Simulation summary

Ba2Fe2O5 (P1) by DFT-r2SCAN (remark: not an altermagnet) => current spin polarization along the optimal direction 0.00 %, largest altermagnetic splitting between spin-up and spin-down bands 0.00 eV, mean altermagnetic spin-splitting energy ⟨ΔE⟩ 0.000 eV
perovskite CeTaN$_3$ (Pnma) by B3LYP => magnetic moment per atom 0.00 μB per atom
Rb$_3$Al$_3$Si$_{20}$ (Pm$\bar{3}$n) by LAK => ρ 2.59 g/cm^3, energy above the convex hull of competing phases -13 meV per atom
NbAsO$_3$ (C2/c) by r2SCAN+rVV10 => ρ 5.11 g/cm^3, energy above the convex hull of competing phases 82 meV per atom, crystal binding energy relative to isolated atoms 5.86 eV per atom
Ba2GeSiP4 (P21/m) by DFT-r2SCAN => ρ 4.11 g/cm^3, energy above the convex hull of competing phases 228 meV per atom, crystal binding energy relative to isolated atoms 3.88 eV per atom
Cr$_2$SeSI$_2$ (P2$_1$/m) by r2SCAN+rVV10 => volume per atom 26.6 Å3/atom
AlPO4 (I41/amd) by DD-RSH-CAM => theoretical E$_g$ 9.53 eV; vs experiment: AlPO4 (phase not stated): optical gap 8.1 eV
KZnC13NF4 (P1), no spin by r2SCAN+rVV10 => volume per atom 13.2 Å3/atom
MgTaSbO$_6$ (P321) by r2SCAN+rVV10 => ρ 7.21 g/cm^3, energy above the convex hull of competing phases 41 meV per atom, crystal binding energy relative to isolated atoms 5.90 eV per atom
Hf$_3$O$_4$ (Imm2) by DFT-r2SCAN => formation enthalpy -3.15 eV per atom
Sc2Mn7 (P1) by DFT-r2SCAN => maximum local magnetic moment 3.74 μB, μ$_{0M}$ 0.00 T, unsigned degree of spin polarisation at E$_F$ 0.00 %, E(lowest non-FM order) − E(FM) -205.2 meV per magnetic atom
BaZnAs$_2$O$_5$ (P3$_2$21) by DFT-r2SCAN => volume per atom 15.7 Å3/atom
LiTl$_2$CuSiTe$_4$ (Ima2) by HSE06 with spin-orbit coupling => difference between the direct and fundamental band gaps (HSE06+SOC) 0.36 eV, HSE06 band gap reduction due to spin-orbit coupling 0.17 eV
LiCuS (F$\bar{4}$3m) by r2SCAN+rVV10 => theoretical E$_g$ 1.37 eV; vs experiment: LiCuS (phase not stated): optical gap 2.5 eV (forbidden direct transition assumed, sputtered film, optical transmission and reflection)
Li$_6$ScMg$_6$AlP$_8$ (F$\bar{4}$3m) by r2SCANh => volume per atom 19.1 Å3/atom
Sc$_6$Ni$_3$P$_4$S$_2$ (Cmcm) by DFT-r2SCAN => magnetic moment per atom 0.00 μB per atom